First-principles data

Within r²SCAN, LaYO3 (P-3m1) is found to have an average volume per atom of 15.0 Å3/atom. Within PET-OMat-S (machine-learned potential), In6AlP5As2 (R3m, no. 160) (remark: without LO-TO splitting) is found to have a maximum zone-center phonon frequency (no LO-TO splitting) of 416 cm^-1. W3Rh (Pm-3m, no. 221) was studied in SCAN, where its N(E) within ~0.2 eV of EF equals 0.884 states/eV per atom and its average vF equals 6.199 10⁵ m/s. ZrF2 (R3m) was studied in r2SCAN+D3(BJ), where its average volume per atom equals 13.7 Å3/atom.